With r2SCAN-D4//ωB97X-D3(BJ), we obtain for dissociative electron ionisation of an isolated TaCl₅(NH₃) molecule giving neutral TaCl₄(NH₃), Cl⁺ and 2 outgoing electrons (remark: not checked against measurements) a thermochemical threshold Eth(0 K) of 16.97 eV.
Calculations on N on O's site in cubic Y2O3 (Ia-3) (charge +2, spin 1/2, about C1 symmetry, nucleus: O with 4 Y at 2.17 to 2.35 Å, 4.65 Å from the atom with the most spin) with DD-PBE0 on HSE06 geometries yield an isotropic ¹⁷O hyperfine constant A_iso of -1.92 MHz, a ¹⁷O dipolar hyperfine coupling T (A∥ = a_iso + 2T) of -1.06 MHz, a ¹⁷O nuclear quadrupole coupling e²Qq/h of -0.82 MHz and a spin density integrated over the atom's Voronoi cell of 0.006 electrons.
With DFT-r2SCAN, we obtain for an O atom (bonded to 2 In and 1 Ga; 3.56 Å from the defect) at an O vacancy (charge +2; the missing O was bonded to 2 In, 1 Ga and 1 Zn; nearest metals Ga at 2.1 Å, Zn at 2.4 Å, In at 2.4 Å, In at 2.6 Å and Ga at 3.2 Å) in amorphous indium gallium zinc oxide with an atomic ratio of In:Ga:Zn = 2:1:2 (remark: such values missed their lab check; a learned potential made the glass) a ¹⁷O quadrupolar coupling constant C_Q of 6.21 MHz and a ηQ of 0.57.
Calculations on the surface reaction H₂_ads + Cl_ads → HCl_ads + H_ads on Rh(111) with harmonic transition-state theory on RPBE//rev-vdW-DF2 (remark: only an estimate, as no saddle converged) yield a common logarithm of the rate constant of the forward reaction in s⁻¹ per site, at 200 °C and unit coverages of 1.7, a common logarithm of the rate constant of the forward reaction in s⁻¹ per site, at 300 °C and unit coverages of 3.7, a common logarithm of the rate constant of the forward reaction in s⁻¹ per site, at 400 °C and unit coverages of 5.0 and a log10 of the reverse rate coefficient in s⁻¹ per surface site at 300 °C, for unit coverages of the reacting species of 9.3.
Calculations on In_3 on TiN(111) with the next N plane completely substituted by O (lowest form found, unreacted with the surface) with DFT-PBEsol (remark: the same calculation in r2SCAN+rVV10 missed its lab check; an idealized termination) yield a binding energy per atom relative to isolated adatoms (positive = bound) of -0.19 eV, an energy cost of splitting off one atom as an isolated adatom of -0.31 eV and an average binding energy per atom of the supported cluster, free-atom reference (positive = bound) of 2.55 eV.
Calculations on diffusion of silicon-site antimony via silicon vacancies in Si-I (path: the lowest for long-range travel, charge -1) with DFT-HSE06 yield a migration barrier of 1.20 eV.
With rev-vdW-DF2, we obtain for COOH* on Br-precovered Mo(110), 5.3 Br nm⁻² (1.12 nm² cell) (remark: the layer rearranges into a higher form than its reference, and a lower one may exist) a nearest-neighbour O_ads–Mo_surf distance of 2.16 Å, a nearest-neighbour C_ads–Mo_surf distance of 2.17 Å, a max. O-C bond length (adsorbate) of 1.38 Å and an O–H bond distance in the adsorbate of 0.98 Å.
Calculations on Nb (Im3̄m, #229) with PBEsol on rescaled r2SCAN geometries (remark: not checked against measurements) yield an area-normalised bulk conductance in the ballistic limit ([001] direction, 300 K) of 1.98 ×10¹⁵ S/m².
With RPBE on r2SCAN+rVV10 geometries, we obtain for a wurtzite GaN(0001) film sandwiched between two Ni(111) electrodes under short-circuit boundary conditions (8 cation planes thick, fcc Ni strained to fit the film, abrupt single-domain model) (remark: not checked against measurements) an electric field in the film perpendicular to the interfaces (positive in the polarisation direction) of 2.8 MV/cm.
With r2SCAN+rVV10//rev-vdW-DF2, we obtain for the reaction Ru(dmbd)(CO)3* → Ru(CO)3* + dmbd* on Ru(0001) precovered with 3.8 NH per nm² (1.59 nm² cell, dmbd: 2,3-dimethylbutadiene) (remark: the same calculation in rev-vdW-DF2 missed its lab check on clean surfaces' barriers; a lower path may have been missed; only an estimate, as no saddle converged) an intrinsic activation energy of the surface step, from the adsorbed reactant of 1.88 eV and a saddle-point energy with respect to the gaseous reactant of -1.85 eV.
With DFT-HSE06, we obtain for the complex formed by a missing silicon atom and hydrogen in an interstitial position in 4H-SiC (4H polytype, charge -2, spin 1/2, on the quasi-cubic site of Si, about C1 symmetry, nucleus: C with 4 Si at 1.88 to 1.90 Å, 2.91 Å from the atom with the most spin) a ¹³C Fermi contact term a of 18.9 MHz, a ¹³C anisotropic hyperfine parameter b (A∥ = a + 2b) of 4.21 MHz, a spin density integrated over the atom's Voronoi cell of 0.039 electrons, an integrated s spin density inside the atomic PAW sphere of 0.003 electrons and a PAW-sphere p spin population of the atom of 0.021 electrons.
With DFT-HSE06, we obtain for interstitial C near the SiO₂/4H-SiC interfaces on both polar faces (0.7 Å into the 4H-SiC from interface 2, the C face, (000-1), of 4H-SiC against SiO2, bonded to 1 C + 3 Si at charge +2, bonded to 1 C + 1 H + 2 Si at charge -2) (remark: one site in one model; one charge is only metastable; the defect moves or rebonds away from this site; its depth differs with its charge; this method missed its lab check; includes rebonding) a Franck–Condon level for -2 → -1 above the valence band top of 4H-SiC of 2.35 eV, a lattice relaxation energy following the vertical -2 → -1 transition of 1.31 eV and a ΔQ between the relaxed geometries of charge states -1 and -2 of 2.8 amu^½ Å.
Calculations on the aqueous conversion of [Sn(NH3)(OH)(H2O)3]⁺ (roughly square pyramidal, singlet) to [Sn(NH3)(OH)(H2O)]⁺ (trigonal pyramidal, singlet) (balanced by liquid water) with r2SCAN-D4/SMD//B3LYP-D4 with no outer waters (remark: not checked against measurements) yield a standard Gibbs free energy change at 25 °C of -8.1 kJ/mol.
Calculations on tungsten diffusion by exchange with a vacancy in AlTa₂C (P6₃/mmc, #194) (on Al's site, paired with a vacancy of Al) with PBEsol on r2SCAN geometries (remark: not checked against measurements) yield a binding energy of the solute–vacancy pair (positive values mean binding) of 0.01 eV.
Calculations on V_O + 2 H near the a-Al₂O₃/a-InGaZn₄O₇ interface (5.2 Å into the amorphous Al2O3 from interface 1) with DFT-HSE06 (remark: one site in one model) yield a total spin magnetic moment (q = +2) of 0.00 μB.
With HISS, we obtain for oxygen interstitial near the heterointerface of an amorphous HfO₂ film on amorphous InGaZnO₄ (1.8 Å into the amorphous HfO2 from interface 1, bonded to 3 Hf at charge +2, bonded to 1 Ga + 2 Hf + 1 In at charge -2) (remark: one site in one model; the defect moves or rebonds away from this site; the same calculation in HSE06 missed its lab check) a U_eff = E(q+1) + E(q−1) − 2E(q) at q = 0 of 1.76 eV.
With RPBE//r2SCAN+rVV10, we obtain for an inhibitor layer of trimethoxy(propyl)silane (bound by Si(nPr)(OMe)3 → SiC5H13O2* + CH3O*) on bare C54-phase TiSi₂(001) (1.57 nm² cell) (remark: r2SCAN+rVV10 missed its lab check on layers' densities and losses; sensitive to the site; the slab has a lower form) a reaction energy per added molecule from 0 to 0.6 per nm² of -0.74 eV, a reaction energy per added molecule from 0.6 to 1.3 per nm² of -0.52 eV and a reaction energy per added molecule from 1.3 to 1.9 per nm² of 1.20 eV.
Calculations on the reaction Hf(OiPr)4 → C12H27HfO4* + H* (by C-H scission; Hf(OiPr)4 = tetraisopropoxohafnium) at a full inhibitor layer of acetic acid (bound by AcOH → C2H3O2* + ½ H2; 7.4 per nm²) on clean W(110) (1.48 nm² cell, gas at 10 Pa) with transition-state theory on rev-vdW-DF2//r2SCAN+rVV10 (remark: not checked against measurements; from a constrained structure, not a true saddle; the final products' energy is unknown; the inhibitors move aside, over an unknown barrier; with estimated vibrations) yield a log10 of the site-normalized net reaction rate in s⁻¹ at 150 °C, with competing channels neglected of -49.5, a log10 of the site-normalized net reaction rate in s⁻¹ at 250 °C, with competing channels neglected of -41.2 and a log10 of the site-normalized net reaction rate in s⁻¹ at 350 °C, with competing channels neglected of -35.6.
Calculations on an O atom (bonded to 4 In; 3.01 Å from the defect) at an O vacancy holding two H (charge +2; as one H on metal and a hydroxyl; the missing O was bonded to 4 In; nearest metals In at 2.1 Å, In at 2.5 Å, In at 2.8 Å, In at 2.9 Å and In at 3.5 Å) in am-In₂O₃ with DFT-r2SCAN (remark: not checked against measurements; a learned potential made the glass; without the cell's charged background, about 0.2 eV higher per unit of positive charge; with the core hole its sign may differ) yield an initial-state O 1s core-level binding energy shift relative to the O average in the defect-free film of 1.09 eV and an O 1s binding energy shift without final-state effects, relative to the same atom in the absence of the defect of -0.03 eV.
Calculations on the gas-phase dissociative electron attachment e⁻ + Rh(acac)(C2H4) → Rh(C2H4) + acac⁻ (acac: acetylacetonato) with r2SCAN-D4//ωB97X-D3(BJ) (remark: not checked against measurements) yield a thermochemical threshold Eth(0 K) of 0.92 eV.
Calculations on Sc₂C₃ (I4̄3d, #220) with optB88-vdW//rev-vdW-DF2 (remark: not checked against measurements; has imaginary modes) yield an enthalpy of formation of -0.4 eV/atom.
Calculations on interstitial Cu in zinc-blende AlP (F-43m) (charge +1, no free-carrier scattering, 1e20 defects/cm³, 300 K, relaxation-time approximation) with PBEsol (partly with r2SCAN force constants) + T-matrix and Boltzmann transport (remark: the same calculation in r2SCAN missed its lab check on dopants that give free carriers; the defect's scattering is probably a little low) yield a phonon frequency at 50% thermal conductivity accumulation of 2.2 THz and a phonon mean free path Λ corresponding to a normalized cumulative thermal conductivity of 50% of 100 nm.
With RPBE//rev-vdW-DF2, we obtain for the reaction Al(CH3)2(Cp)* → Al(CH3)(Cp)* + CH3* on Al/Co-terminated CoAl(110) (remark: no saddle, as the path falls straight to the products; the top lies below the separated reactants or products) a highest energy on the proposed pathway, relative to the vapour-phase reactant of -0.19 eV.
With HSE06 on r2SCAN geometries, we obtain for an In atom (bonded to 5 O; 2.71 Å from the defect) at interstitial H (charge -1; as a hydroxyl; nearest metals Ga at 2.5 Å, In at 2.7 Å, Zn at 3.0 Å, In at 3.4 Å and In at 3.5 Å) in a-InGaZnO₄ cooled at a rate of 270 × 10¹² K/s (remark: such values missed their lab check, which had only other elements; a learned potential made the glass; it may ionize in a larger cell; metals trap two of the electrons, and in HSE06 such forms are almost never as stable as charge +1) a quadrupole coupling constant C_Q of ¹¹⁵In of -229 MHz.